According to SCAN, Sr2SnTiO6 (space group P4/mmm) (remark: doubtful: it includes the strain energy of another functional's geometry) has an energy of formation of -3.0 eV per atom.